Simulation summary

compound	case	method	c-axis κ_l at T = 500 K obtained by solving the BTE at the HSE06 level [W/m-K]
wurtzite-derived MgGeN2	temperature: 500	HSE06	37.09